PBEsol gives F on the O site (next to 1 Cr, 2 Ni and 1 Zn) in orthorhombic ZnCrNiO4 (space group Imma) (sublattice concentration 1/16) a density of states N(E) averaged over approximately EF ± 0.4 eV of 0.411 states/eV per atom, a near-EF spin polarization of 91.55 %, a net μ_spin per cell of 17 Bohr magnetons and a maximum local spin moment of 2.279 Bohr magnetons.
SCAN+rVV10 gives the (110) surface plane of orthorhombic Ca2LaIr (space group Pnma) (slab thickness = 8.9 Å) (remark: doubtful: it includes the strain energy of another functional's geometry) a specific surface energy of 0.71 J m⁻².
PBEsol gives a film with its surfaces parallel to the (100) planes of Ti2C (≈10 Å thick, Ti → Zr substitution at the outermost Ti sites) a mean nearest-neighbour (NN) spacing of 2.116 angstrom, a vertical distance between the top and bottom atoms of 9.313 angstrom and a nearest-neighbour separation between a substitutional atom and the host film of 2.153 angstrom.
In experiments on undoped Ca2Nb2O7 (phase not stated), the band gap is 4.3 eV (powder). r²SCAN gives Mo on the Nb site in cubic pyrochlore Ca2Nb2O7 (sublattice concentration 1/8) a calculated largest spacing between adjacent energy levels near the Fermi level of 0.784 eV and a calculated gap between the highest occupied and lowest unoccupied levels of 0.364 eV.
r²SCAN gives a neutral Ti-on-In antisite defect in cubic TiRuRhIn (space group F-43m) (32-atom host supercell, chemical potentials taken from the elemental phases) a formation energy E_f of -0.80 eV.
SCAN+rVV10 gives a (001) film of SrPd5Bi2 (about 12 Å thick (on the ordered crystal's own axes), with Sb for the outermost Bi) an E_vac − EF of 4.81 eV.
r²SCAN+rVV10 predicts that a neutral Ru-on-Zn antisite defect in tetragonal RuNi6Zn (space group P4/mmm) (32-atom host supercell, chemical potentials taken from the elemental phases) (remark: doubtful: it includes the strain energy of another functional's geometry) has a formation energy E_f of -0.58 eV.
LDA gives the (10-11) surface plane of trigonal Mg2PbF6 (space group P-31m) (slab thickness = 10.3 Å) (remark: doubtful: it includes the strain energy of another functional's geometry) a specific surface energy of 0.65 J m⁻².
r²SCAN gives rhombohedral CdGaSbSe (space group R3m) an average volume per atom of 28.8 Å^3/atom.
HSE06 predicts that orthorhombic Cs2RuF2IBr3 (space group Fmm2) has a net magnetization of 0.22 μB/atom.
r²SCAN predicts that triclinic SrZn3Ga9 (space group P-1) has a density of states N(E) averaged over approximately EF ± 0.4 eV of 0.319 states/eV per atom.
r²SCAN+SOC predicts that the (110) surface plane of monoclinic CsHgBrI2 (space group P21/m) (slab thickness = 10.2 Å) (remark: doubtful: it includes the strain energy of another functional's geometry) has a specific surface energy of 0.06 J m⁻².
LDA+SOC predicts that Ge on the Al site in tetragonal Sc2AlSi2 (space group P4/mbm) (sublattice concentration 1/6) has a substitution energy of 0.74 eV.
HSE06 gives the (0001) surface plane of rhombohedral Ta2Mo3 (space group R-3m) (slab thickness = 9.3 Å) a calculated band gap Eg of 0.00 eV.
PBEsol gives monoclinic Cs2In2As2O (space group C2/m) a harmonic mean of the directional hole effective masses of 0.543 m₀, a G_VRH of 16.94 GPa, a Young's modulus E in the Hill approximation of 42.00 GPa, a polycrystalline Poisson's ratio ν (Hill average) of 0.239 and a vL (polycrystal) of 3.027 km s⁻¹.
LDA gives a neutral Ni vacancy defect in tetragonal NiCu2Si (space group I-4m2) (supercell of 32 atoms) a density of states N(E) averaged over approximately EF ± 0.4 eV of 0.407 states/eV per atom.
PBEsol predicts that a film with its surfaces parallel to the (001) planes of YbPdZn (≈8 Å thick, Yb → Ce substitution at the outermost Yb sites) (remark: doubtful) has a density of states N(E) averaged over approximately EF ± 0.2 eV of 2.522 states/eV per atom.
PBEsol gives monoclinic Mg2Si2P3As (space group C2) an E_form of -0.38 eV atom⁻¹.
r²SCAN gives the (100) surface of FeIr2Ni8 (space group C2/m) (12.3 Å film) a mean nearest-neighbour (NN) spacing of 2.454 angstrom, a vertical distance between the film's topmost and bottommost nuclei of 11.54 angstrom and a min. internuclear distance of 2.418 angstrom.
PBEsol gives the (110) surface of Fe8Ga (space group I4/mmm) (17.9 Å film) a specific surface energy of 3.03 J m⁻².
In the lab, Sb2Te3 (rhombohedral, R-3m) shows a formation enthalpy of -56.5 kJ/mol (298 K). PET-MAD-S 1.6 (machine-learned potential) predicts that Sb2Te3 (space group Fdd2) has an E_form of -0.05 eV atom⁻¹.
PBEsol predicts that the (100) surface of Mg2AgAlSe4 (space group I-42m) (14.9 Å film) has an EA of 4.84 eV.
r²SCAN gives a neutral Fe-on-Si antisite defect in tetragonal Fe3Si (space group P4/mmm) (supercell of 32 atoms, under iron-rich conditions) (remark: doubtful: it includes the strain energy of another functional's geometry) a formation energy E_f of -0.05 eV.
r²SCAN gives triclinic Ti13Co2 (space group P-1) a lattice parameter along the a axis of 5.424 angstrom, a lattice parameter b of 6.890 angstrom and a cell length c of 7.509 angstrom.